Q: What does optB86b-vdW give for As2TeSe2 (No. 166)?
A: The volume is 25 Å³/atom.

Task: estimate the r²SCAN+rVV10 result for Ag2BeSiTe4 (No. 82).
Answer: density 5.72 g/cm³, energy above competing phases 3 meV/atom and cohesive energy 3.29 eV/atom

Q: What does HSE06 give for beta-Al2Te3 (P21/c)?
A: The computed least direct gap is 2.54 eV and the computed band gap with spin-orbit coupling is 2.29 eV.
When Al2Te3 (hexagonal, P63mc) is measured, the band gap is 2.3 eV. When Al2Te3 (phase not stated) is measured, the band gap is 2.5 eV.

Task: estimate the r²SCAN+rVV10 result for Lu4Hf3O12 (No. 2).
Answer: volume 12 Å³/atom

Q: What does r²SCAN+rVV10 give for K3In4Bi4 (Immm)?
A: The density is 6.22 g/cm³, the energy above competing phases is 39 meV/atom, the cohesive energy is 2.45 eV/atom and the states at Fermi level is 0.25 per eV per atom.

Q: What does r²SCAN+rVV10 give for a (120)-oriented surface of HgZn3Te4 (No. 31)?
A: The surface energy is 0.3 J/m2.

Task: estimate the r2SCAN result for Co13Ga3 (No. 38).
Answer: volume 11 Å³/atom

Task: estimate the r2SCAN result for Zr3TiN4 (No. 221) (remark: the magnetic order is undecided).
Answer: net moment 0.0 μB/atom

Task: estimate the r2SCAN result for a (150)-oriented surface of beta-molybdenum monoboride.
Answer: work function 4.6 eV

Task: estimate the G0W0@r²SCAN result for Sn3GeTe4 (No. 160) (start: r²SCAN).
Answer: least direct gap by G0W0 from r2SCAN 0.37 eV and excess of the least direct gap over the band gap by G0W0 from r2SCAN 0.00 eV

Task: estimate the r2SCAN result for a (211)-oriented surface of TiMo7 (No. 123).
Answer: surface energy 3.3 J/m2

Task: estimate the r2SCAN result for CuHgInTe3 (No. 8).
Answer: net moment 0.0 μB/atom

Q: What does r2SCAN give for a sulfur interstitial defect in Nb4O5 (No. 137) (remark: may include the filling of a band, with the framework broken)?
A: The binding energy of one added S atom is -1.23 eV.

Task: estimate the r2SCAN result for a beryllium interstitial defect in IrZn15 (No. 187).
Answer: volume that one added Be atom takes up 48.9 Å³ and change of the cell's net moment with one Be atom added 0.00 μB

Q: What does the study of a defect (r²SCAN+rVV10, against HSE06's band edges) give for interstitial Co in Ag2CdSiTeSe3 (Cm)?
A: The defect's formation energy in mid-gap, under the growth that favours it is 1.62 eV and the interstitial's formation energy in mid-gap, from its element is 1.33 eV.

Task: estimate the r2SCAN result for RbCo3O6 (No. 12).
Answer: elongation of the equilibrium shape 1.02, flatness of the equilibrium shape 2.16, share of the equilibrium shape on its main form of face 47 %, mean surface energy of the equilibrium shape 0.669 J/m² and formation energy of a 5 nm particle -1.288 eV per atom